tetragonal titanium aluminide (TiAl) (P4/mmm), glide on (111) with slip vector 1/2[1-10], 2% in-plane biaxial tension (strain); r2SCAN meta-GGA (remark: not checked against measurements); ideal shear strength (atoms relaxed only normal to the slip plane): 11.82 GPa